Simulation summary

Co₉Se₈ (I4/mmm), neutral vacancy on the cobalt sublattice (7-fold site), 34-atom cell by r2SCAN => density of states within about 0.4 eV of the Fermi energy 0.547 states/eV per atom
Y₅Si₃ (P6₃/mcm), platinum-for-silicon substitution, 1 in 12 by LDA => density of states within about 0.4 eV of the Fermi energy 0.757 states/eV per atom
NbScSi (P4/nmm) by r2SCAN (remark: doubtful: the average over energy may be far from the value at the Fermi level itself, and can even change the other way) => density of states within about 0.4 eV of the Fermi energy 0.739 states/eV per atom
In₂Pt₃ (P6₃/mmc), bismuth-for-indium substitution (site 3 of 3), 1 in 16 by HSE06 => density of states within about 0.4 eV of the Fermi energy 0.189 states/eV per atom
Bi₃Ga₃Zr₁₀ (P6̄2m), neutral vacancy on the bismuth sublattice, 32-atom cell by PBEsol => density of states within about 0.4 eV of the Fermi energy 0.787 states/eV per atom
GaTi₂C MAX phase, iridium-for-gallium substitution, 1 in 8 by HSEsol => density of states within about 0.4 eV of the Fermi energy 0.376 states/eV per atom
Pt₇CaBa₂B₂ (C2/m), neutral calcium-on-platinum antisite (13-fold site), 36-atom cell by LDA => density of states within about 0.4 eV of the Fermi energy 0.307 states/eV per atom
HfPdAgAl (F-43m), Pb substituting for Al, 1 in 8 by r2SCAN+SOC => density of states within about 0.4 eV of the Fermi energy 0.348 states/eV per atom
Si₅C₇ (Pmm2), neutral vacancy on the silicon sublattice (site 2 of 5), 48-atom cell by r2SCAN+D3(BJ) => density of states within about 0.4 eV of the Fermi energy 0.016 states/eV per atom
Ba2CuO3 (Immm), N substituting for O (next to 1 Cu), 16.7% N by HISS => density of states within about 0.4 eV of the Fermi energy 0.174 states/eV per atom
MoZr₃Si₂ (Pmc2₁), manganese-for-molybdenum substitution, 1 in 4 by LDA => density of states within about 0.4 eV of the Fermi energy 0.754 states/eV per atom, spin polarization near the Fermi level -0.75 %, total spin magnetic moment of the cell 1.313 Bohr magnetons, maximum local spin moment 2.231 Bohr magnetons
ZrSc₂N₂ (R3̄m) by r2SCAN => density of states within about 0.4 eV of the Fermi energy 0.516 states/eV per atom
La5SnGe2 (Fmmm) by PBEsol => density of states within about 0.4 eV of the Fermi energy 1.130 states/eV per atom
PdCrAs (Pnma) by PBEsol+SOC => density of states within about 0.4 eV of the Fermi energy 0.362 states/eV per atom, maximum local spin moment 3.023 Bohr magnetons, magnitude of the largest atomic orbital magnetic moment 0.022 Bohr magnetons
AuPdSc₂ (P4/mmm), hafnium-for-scandium substitution, 1 in 16 by r2SCAN+SOC => density of states within about 0.4 eV of the Fermi energy 0.688 states/eV per atom
ZrTa2SiC4 (P3m1), Hf substituting for Zr, 1 in 4 by HSE06 => density of states within about 0.4 eV of the Fermi energy 0.349 states/eV per atom